{"compound": "WV3Se4Te4", "space_group": "P3m1", "method": "rVV10", "volume per atom [Å3/atom]": 23.8}
{"compound": "LuYAl2O6", "space_group": "R32", "system": "-2% biaxial strain in the (0001) plane", "method": "PET-MAD-S 1.6+D3(BJ) (machine-learned potential)", "volume per atom [Å3/atom]": 9.6}